DFT results

an O vacancy with added N near the interface of amorphous HfO2 on monolayer WS2 (1.1 Å into the amorphous HfO2 from interface 1) was studied in TASK (remark: one site in one model; a metastable level in HSE06; the same calculation in HSE06 missed its lab check), where its E(0/-1) − Ev, 1L-WS2 equals 1.35 eV.